Calculated properties

When a Br-for-Te substitution in Zr2BTe [P6_3/mmc, hexagonal] (12.5% Br substitution) is calculated with mBEEF, the near-Fermi-level density of states (DOS, window half-width ≈ 0.4 eV) is 0.412 states/eV per atom. We ran HSE06 on NbV5C4 [P4/m] and found that its near-Fermi-level density of states (DOS, window half-width ≈ 0.4 eV) is 0.353 states/eV per atom, its Hill Young's modulus EH is 442.9 GPa, its highest Γ-point phonon frequency of the simulation cell is 646.1 cm⁻¹ and its energy relative to the composition-weighted average of Nb3C2 and V3C2 in their P4/mbm forms is 109.3 meV atom⁻¹.